formula & symmetry & functional & average DOS within approximately ±0.4 eV of the Fermi level [states/eV per atom] \\
\hline
GaInZn & P4/nmm & GGA-PBEsol & 0.391 \\